Computed values

Formula & Space group & System & Theory & Remark & Result \\
\hline
amorphous multicomponent oxide with In, Ga and Zn cations in a mole ratio of 2:1:3 & - & Zn atom (neighbours O at 1.92, 1.98 and 2.01 Å; H at 1.75 Å; nearest metal Zn at 2.68 Å; 1.75 Å from the defect) at an O vacancy holding one H (charge -1; as H on metal; the missing O was bonded to 1 In and 3 Zn; nearest metals Zn at 2.0 Å, Zn at 2.2 Å, In at 2.2 Å, Zn at 2.4 Å and Zn at 3.2 Å) & r2SCAN meta-GGA & such values missed their lab check; a learned potential made the glass; it may ionize in a larger cell; metals trap two of the electrons, and in HSE06 such forms are almost never as stable as charge +1 & ⁶⁷Zn quadrupole coupling C_Q (eQV_zz/h) -9.8 MHz; quadrupolar asymmetry parameter ηQ 0.77 \\
O adatom on the Mo(321) surface with an initial (CH3)3CN areal density of 3.0 nm⁻² & - & 1.67 nm² cell & rev-vdW-DF2 & this method missed its lab check on clean surfaces; the layer has a lower arrangement that the search missed; the search may have missed a lower arrangement of the layer & formation energy ΔEf with respect to gaseous H2O and H2 -1.80 eV \\
oxygen vacancy (V_O) close to the interface of SnO(001) with amorphous Al2O3 & - & 2.7 Å into the SnO from interface 1, total charge 0, reaction: the O vacancy + H2 → 2 H on its cations & r2SCAN+rVV10 & one path at one site in one model; only H's modes are counted; not checked against measurements & change in forward barrier height due to zero-point energy, for hydrogen -0.076 eV; change in forward barrier height due to zero-point energy, deuterated -0.054 eV; zero-point energy correction to the reverse barrier for hydrogen -0.047 eV; ZPE correction to the reverse activation energy (D) -0.033 eV; zero-point energy contribution to ΔE of reaction, with hydrogen -0.029 eV; ZPE correction to the reaction energy (D) -0.021 eV \\
non-crystalline Ga-Zn oxide of metal composition Ga:Zn = 5:1 & - & O atom (neighbours Ga at 1.84 Å (which has 4 O), Ga at 1.87 Å (4 O), Ga at 1.97 Å (5 O); 3.14 Å from the defect) at an O vacancy (charge +2; the missing O was bonded to 3 Ga; nearest metals Ga at 1.5 Å, Ga at 2.0 Å, Ga at 2.8 Å, Ga at 3.0 Å and Ga at 3.4 Å) & HSE06 ΔSCF on r2SCAN geometries & not checked against measurements; a learned potential made the glass; without the cell's charged background, about 0.2 eV higher per unit of positive charge & ΔBE(O 1s) relative to the O mean in the defect-free film -0.11 eV \\
wurtzite AlN & P63mc & B on Al's site next to Li on Al's site, charge -2, C1 symmetry & PBEsol at r2SCAN's lattice & - & smallest bond length r(B–N) at the defect centre 1.551 Å \\
5-atom Al cluster on the hydroxylated m-HfO2 (-111) surface, with terminal and bridging OH coverages of 2.3 and 2.3 nm⁻² & - & unreacted with the surface & rev-vdW-DF2 & the same calculation in r2SCAN+rVV10 missed its lab check & flat-lying to heaped or upright conversion energy -0.84 eV \\
unmodified platinum (111) & - & ordered monolayer of the phosphonic acid C6H6F9O3P (R-PO(OH)2 → RPO3H* + ½ H2, R = 1H,1H,2H,2H-perfluorohexyl), 2.5 molecules per nm², 1 per cell & rev-vdW-DF2 & this kind of calculation missed its lab check; such tilts were far too large & chain tilt angle from the surface normal 63 degrees \\
Ti3SiC2 & P63/mmc & interstitial O, another low site, O next to 3 Si and 2 Ti, 1.77 Å from the nearest ideal Si site & r2SCAN meta-GGA & not checked against measurements; the lowest interstitial has a host atom off its site, which may take a high barrier to reach & energy above the r2SCAN most stable configuration, 6-fold Ti-coordinated O with host C shifted from its lattice positions, ZPE not included 0.05 eV \\
aqueous cleavage of the Zn-O bond of Zn(OH)(H2O)2-OGa(OH)2(H2O) (a cluster model of an oxide of In, Ga, Zn or Sn, such as IGZO or ITO) by HF with H3O⁺ & - & 3 further explicit waters, etchant at 1 mol/L, its parts already together, a path on which the metal first binds the new group & r2SCAN-D4/SMD//B3LYP-D4 & this method missed its lab check; the metal has fewer neighbors than in many solids, so may react far more easily than its film; the metal may hold too few waters; ωB97M-V's barriers on metals are below measured ones; forms with a further bridge, which can be much lower, were left out & free energy of activation ΔG_act (25 °C, max. rise from reactants or any prior minimum) 30.4 kJ/mol; lg(k/s⁻¹) per bond from Eyring theory at 25 °C and c(preassociated etchant) = 1 mol/L 7.5 \\
Nb & Im-3m & B trapped at a vacancy, B next to 11 Nb & RPBE on rescaled r2SCAN geometries & not checked against measurements & vacancy trapping energy of interstitial boron neglecting zero-point energy (positive when trapping is favorable) 1.21 eV; energy released when the vacancy captures an interstitial B atom (positive if exothermic, with r²SCAN zero-point correction) 1.29 eV \\
H/Si(110) at a coverage of one H on every top-layer Si atom & - & etch step (*Si)(*SiH)2SiI + HI(g) → (*Si)(*SiH)SiI2 + *SiH2 (HI breaking the Si-Si chain bond), 1.25 nm² cell & r2SCAN+rVV10 & - & final-state length of the newly formed Si–I bond 2.78 Å; final-state length of the newly formed Si–H bond 1.56 Å \\
gas-phase ligand exchange Rh(Me-amd)(CO)2 + AlCl3 → RhCl(CO)2 + Al(Me-amd)Cl2 & - & Me-amd: N,N'-dimethylacetamidinate & ωB97M-V//ωB97X-D3(BJ) & - & Eckart-barrier tunneling enhancement factor at the highest saddle point at 100 °C 1; Eckart-barrier tunneling enhancement factor at the highest saddle point at 200 °C 1; Eckart-barrier tunneling enhancement factor at the highest saddle point at 300 °C 1; Eckart-barrier tunneling enhancement factor at the highest saddle point at 400 °C 1 \\
TiSi2 & Cmcm & I trapped at a vacancy of Si, the lowest of the inequivalent Si sites, I next to 4 Ti and 8 Si & PBEsol on rescaled r2SCAN geometries & not checked against measurements; the lowest interstitial has a host atom off its site, which may take a high barrier to reach; the small cell strains the interstitial, raising its energy; includes the vacancy's move to another kind of site & vacancy trapping energy of interstitial iodine neglecting zero-point energy (positive when trapping is favorable) 5.58 eV; energy released when the vacancy captures an interstitial I atom (positive if exothermic, with r²SCAN zero-point correction) 5.58 eV \\
amorphous In-Ga-Zn oxide (In:Ga:Zn = 3:2:1) & - & O atom (bonded to 3 In, 1 Ga and 1 Zn at 1.96 to 2.47 Å), defect-free, quenched sample 4 & HSE06 on r2SCAN geometries & such values missed their lab check; a learned potential made the glass & oxygen-17 quadrupolar coupling C_Q -2.44 MHz \\
second transition state in the aqueous cleavage of the Si-Si bond of SiH(OH)-Si on an edge of a ten-atom cage cut from silicon and capped with H, as on a (100) face (a cluster model of silicon) by water (helped by NH3) & - & 3 further explicit waters, etchant at 1 mol/L, direct path with no adduct; at this point: H transfer & B3LYP-D4/C-PCM & - & Si–Si distance to the leaving group 4.162 Å; unsigned wavenumber of the imaginary mode 1532 cm^-1 \\
TS for inward diffusion of O at Ru(10-10) & - & the most weakly bound atom of an adsorbed layer of 14.4 O atoms/nm² (10 per cell), with the others left on the surface, between its most stable site on the surface and that up to 2.15 Å deep & rev-vdW-DF2 & - & largest atomic displacement in the host lattice caused by all the cell's oxygen atoms together 1.26 Å; energy cost of the host-lattice distortion caused by all O atoms in the cell together 4.79 eV \\
a-Ga2O3 & - & O atom (bonded to 3 Ga at 1.78 to 2.00 Å), defect-free, quenched sample 5 & HSE06 on r2SCAN geometries & such values missed their lab check; a learned potential made the glass & oxygen-17 quadrupolar coupling C_Q 5.47 MHz \\
Ni(100) (FM state) with In on one Ni site 5.2 Å deep & - & - & r2SCAN+rVV10 on rescaled rev-vdW-DF2 geometries & the same calculation in rev-vdW-DF2 missed its lab check on pure metals & E_sub (In from InH3(g) − 3/2 H2(g), Ni to FM bulk Ni) -1.66 eV \\
2H-phase WSe2 (P63/mmc) with 6.25% substitution of S for Se (dopant density 2.0×10²¹ cm⁻³) & - & bulk layered crystal, periodic array of neutral dopants, at the undoped r2SCAN+rVV10 lattice, no spin-orbit coupling & HSE06 on r2SCAN+rVV10 geometries & this method missed its lab check & calculated energy gap change due to doping, between the band edges of host character 0.005 eV \\
non-crystalline In-Zn oxide of metal composition In:Zn = 1:1 & - & O atom (bonded to 3 In and 1 Zn; 3.01 Å from the defect) at an O vacancy holding two H (charge +2; as one H on metal and a hydroxyl; the missing O was bonded to 3 In; nearest metals In at 1.9 Å, In at 2.3 Å, In at 2.7 Å, Zn at 3.3 Å and Zn at 3.4 Å) & r2SCAN meta-GGA & not checked against measurements; a learned potential made the glass; includes a lasting rearrangement of the glass; without the cell's charged background, about 0.2 eV higher per unit of positive charge; with the core hole its sign may differ & initial-state oxygen 1s core-electron binding energy minus its mean value in the film without defects 0.11 eV; initial-state contribution to the O 1s binding energy shift, referenced to the same atom with no defect present -0.18 eV \\
reaction Co(iPr-amd)2* → Co(CH3CH(CH2)NC(CH3)NCH(CH3)CH3)(iPr-amd)* + H* on Co/Si-terminated CoSi(100) precovered with 14.1 Si per nm² & - & 1.56 nm² cell, iPr-amd: N,N'-diisopropylacetamidinate & RPBE//rev-vdW-DF2 & the surface itself rearranges; DFT didn't follow the whole path; may be bound too weakly, as this method favours another spin; the reactant is unbound in this method, so this means little & energy barrier for the surface reaction from the adsorbed initial state 2.30 eV \\
antipolar orthorhombic (Pbca) ZrO2 with Zn on 3.12% of the cation sites and compensating vacancies on 1.56% of the O sites & - & clamped to the polar phase's (111) plane at +2% biaxial strain, in its own lowest orientation, one quasi-random Zr31ZnO63 cell & DFT (PBEsol) & not checked against measurements & ΔE vs. polar Pca21 film 6.5 meV per formula unit \\
W(110) (clean) & - & band of the bend of NH bonded to C and two W (mixed with the bend of CH bonded to two C and W; the higher in wavenumber of 2 such; 2 modes per cell) at the reacting site after the step aniline → NHPh* + H* (aniline dissociates at a bond to H), 1.1 nm² cell & rev-vdW-DF2 & such values missed their lab check in r2SCAN+rVV10; the product may have lower forms & intensity-weighted band center in the harmonic approximation 1180 cm^-1 \\
the reaction Mo(N(CH3)2)3(NH)* → Mo(N(CH3)2)2(NH)* + N(CH3)2* on Mo/N-terminated β-Mo2N(001) & - & - & harmonic transition-state theory on optB88-vdW//rev-vdW-DF2 & the same calculation in rev-vdW-DF2 missed its lab check on barriers & log₁₀ of the forward rate constant kf (s⁻¹) at 200 °C 5.1; log₁₀ of the forward rate constant kf (s⁻¹) at 300 °C 6.6; log₁₀ of the forward rate constant kf (s⁻¹) at 400 °C 7.7; log10 kb (s⁻¹ per site, unit coverages) at 300 °C 8.1 \\
substitutional Ru on W sites at the (114)[1-10] symmetric tilt grain boundary of C11b-WSi2 & - & substituting for W 1.1 Å from the boundary plane, one solute atom per 0.82 nm² & r2SCAN meta-GGA & not checked against measurements & solute segregation energy, referenced to a substitutional site in bulk WSi2 (negative values favour segregation) -1.36 eV \\
α-cristobalite SiO2(101) with 4.9 single silanols per nm² & - & band of the O-H stretch of hydrogen-bonded OH bonded to Si (the higher in wavenumber of 2 such; one mode per cell) at the reacting site after the step O-SiMe3* + SiH2(NEt2)2 → O-SiH2(NEt2)* + SiMe3(NEt2) (earlier: SiMe3(NMe2) binds at O-H and loses NMe2 as HNMe2), 1.6 nm² cell & rev-vdW-DF2 & the product may have lower forms & average interatomic distance in the bonds that stretch 0.990 Å \\
reaction Cu(hfac)2* → Cu(CF3C(O)CC(CF3)O)(hfac)* + H* on Al/Cu-terminated θ-CuAl2(101) & - & hfac: hexafluoroacetylacetonate & harmonic transition-state theory on r2SCAN+rVV10//rev-vdW-DF2 & the same calculation in rev-vdW-DF2 missed its lab check on barriers; a bond is so stretched that an adsorbate may be little more than its pieces; the surface itself rearranges; the barrier may be far too high, as the path may not begin at the reactant's lowest pose; it probably has a faster way to split & log₁₀ of the forward rate constant kf (s⁻¹) at 200 °C -3.8; log₁₀ of the forward rate constant kf (s⁻¹) at 300 °C -1.0; log₁₀ of the forward rate constant kf (s⁻¹) at 400 °C 1.1 \\
non-crystalline Ga-Zn oxide of metal composition Ga:Zn = 2:1 & - & O atom (bonded to 2 Ga and 1 Zn at 1.83 to 1.98 Å), defect-free, quenched sample 3 & HSE06 on r2SCAN geometries & such values missed their lab check; a learned potential made the glass & oxygen-17 quadrupolar coupling C_Q 5.98 MHz \\
amorphous multicomponent oxide with In, Ga and Zn cations in a mole ratio of 3:1:2 & - & O atom (bonded to 1 In, 1 Ga and 2 Zn; 2.47 Å from the defect) at interstitial H (charge -1; as H on metal; nearest metals In at 1.9 Å, In at 2.0 Å, Zn at 2.3 Å, Zn at 2.8 Å and In at 3.2 Å) & LAK on r2SCAN geometries & such values missed their lab check; a learned potential made the glass; usually not the lowest form at this charge & oxygen-17 quadrupolar coupling C_Q 2.13 MHz \\
4H-SiC & #186 & nitrogen-magnesium pair (N_C–Mg_Si), 4H polytype, charge 0, spin 1/2, on the hexagonal site of C and the quasi-cubic site of Si, about C1 symmetry, nucleus: Mg with 3 C at 2.06 to 2.18 Å and 1 N at 2.07 Å, part of the defect, 2.18 Å from the atom with the most spin & r2SCAN on HSE06 geometries & the isotropic part lacks core polarization & ²⁵Mg isotropic hyperfine coupling constant 4.10 MHz; anisotropic ²⁵Mg hyperfine coupling constant b (A∥ = a + 2b) -3.19 MHz \\
non-crystalline Ga-Zn oxide of metal composition Ga:Zn = 1:5 & - & O atom (neighbours Ga at 1.91 Å (which has 4 O), Zn at 1.92 Å (4 O), Zn at 1.97 Å (3 O), Zn at 2.06 Å (3 O); 2.77 Å from the defect) at an O vacancy (charge 0; the missing O was bonded to 4 Zn; nearest metals Zn at 1.6 Å, Zn at 1.7 Å, Zn at 1.7 Å, Zn at 1.9 Å and Zn at 3.7 Å), 1 eV broadening, energy scale calibrated to ZnO's measured peak & r2SCAN with half a core hole & not checked against measurements; a learned potential made the glass & O K-edge absorption cross section at the 1st of 2 peaks 1.47 Mb; X-ray absorption cross-section σ at the 2nd of 2 O K-edge peaks 0.62 Mb \\
clean (111) surface of Cu2O & - & surface O atom (bonded to N of the adsorbate; 2.6 Å above the adsorbate-free surface's top heavy atom) beside reacted NF3 (split into NO (with O from the slab, with no bond to the surface) and 3 × F (on Cu)), coverage 0.81 per nm² & HSE06 ΔSCF on r2SCAN+rVV10 geometries & its lab check passed, but had no case like this; another termination may be more stable; the surface is metastable, as it has a lower form; includes a rearrangement of the slab; other products may be lower; less sure, as electrons probably drifted into a level that the hole pulls down; functionals disagree widely & EB(O 1s) (adsorbate-free surface E_vac = 0, calibrated to one experimental line) 540.91 eV; O 1s core-level shift with respect to the substrate line 5.24 eV \\